Simulation summary

| crystal | symmetry | method | result |
|---|---|---|---|
| La5RuGe2 | Pbam, orthorhombic | r2SCAN | reflectivity (450 nm) 50 %; reflectivity (550 nm) 49 %; reflectivity (633 nm) 51 %; reflectivity (650 nm) 52 % |
| NaAgPuBr6 | P-31c, trigonal | r2SCAN+rVV10 | net spin moment 0.44 μB/atom |
| BiMnO2Cl | P21/m, monoclinic | r2SCAN+U+rVV10 | m*_e (∥ layers) 0.67 mₑ; electron DOS effective mass 0.90 mₑ; 300 K effective density of conduction-band states N_C 2.1e+19 per cm³; separation between the lowest conduction band and the next one of the same spin 0.32 eV; hole effective mass m_p* 8.5 mₑ; in-plane hole mass 5.9 mₑ |
| Cu3(PO4)2·H2O | C2/c, monoclinic | r2SCAN | effective mass of electrons 21.00 mₑ |
| KCdI2Br | P21/m, monoclinic | r2SCAN+rVV10 | average volume per atom 36.7 Å3/atom |
| C16H22La2O14P4 | P-1, triclinic | r2SCAN+rVV10 | elastic constant C45 4.7 GPa; elastic constant C46 2.5 GPa; elastic constant C56 -0.9 GPa |
| BaCaAl4O8 | P-31m, trigonal | r2SCAN | average Bader charge of Ba 1.58 e; average Bader charge of Ca 1.65 e; average Bader charge of Al 2.56 e; average Bader charge of O -1.68 e |
| CrPd5Pt2 | Pbam | r2SCAN | magnitude of the spin contribution to the chromium magnetic moment in the presence of SOC 3.14 Bohr magnetons |
| CaPtSi2 | Cmcm, orthorhombic | r2SCAN | imaginary part of the interband dielectric function at 0.5 eV 25; imaginary part of the interband dielectric function at 0.75 eV 27; imaginary part of the interband dielectric function at 1 eV 29; imaginary part of the interband dielectric function at 1.25 eV 26; imaginary part of the interband dielectric function at 1.5 eV 20; imaginary part of the interband dielectric function at 2 eV 13 |
| C10H11ClN2OS | P-1, triclinic | r2SCAN+rVV10 shifted to the HSE06 gap | refractive index in the long-wavelength limit 1.77; ε_∞ 3.13; refractive index at a wavelength of 589 nm 1.81; zero-frequency electronic birefringence Δn(0) 0.172; double refraction for 589 nm light 0.189; Abbe number 24 |
| Hf3TiPd2 | P4mm, tetragonal | r2SCAN | Ti–Pd nearest-neighbor distance 2.75 Å; Hf–Pd nearest-neighbor distance 2.86 Å |
| C16H12F4N2 | P21/c | r2SCAN+rVV10 | hull distance 349 meV/atom; cohesive energy 5.07 eV/atom; mass density 1.58 g/cm^3 |
| Ca2Te3O8 | C2/c | r2SCAN | elastic constant C46 -2.3 GPa |
| Rb2KAlH6 | Fm-3m, cubic | r2SCAN | formation energy per atom -0.32 eV/atom |
| Ca2(O2)Br3 | C2/m, monoclinic | r2SCAN+rVV10 | formation energy per atom -1.92 eV/atom |
| Ba2AcSbO6 | R-3 | r2SCAN | EFG tensor eigenvalue V_zz for Ba 5.61 ×10²¹ V/m²; quadrupole asymmetry parameter for barium 0.00; magnitude of C_Q(Ba) 32.0 MHz; highest Ba NQR frequency 16.0 MHz; EFG tensor eigenvalue V_zz for Ac 15.8 ×10²¹ V/m²; quadrupole asymmetry parameter for actinium 0.00 |